Computed values

| Formula | Symmetry | Case | Method | Remark | Theoretical widest gap near the Fermi level [eV] | Theoretical gap between filled and empty levels [eV] | Net spin moment of the cell [μB] | Largest spin moment on one atom [μB] |
|---|---|---|---|---|---|---|---|---|
| scandium chromite (ScCrO3) | Pnma, No. 62 | neutral missing oxygen atom (site 2 of 2), 40-atom supercell | RS-DDH | not the ground state | 1.465 | 1.465 | 24 | 2.606 |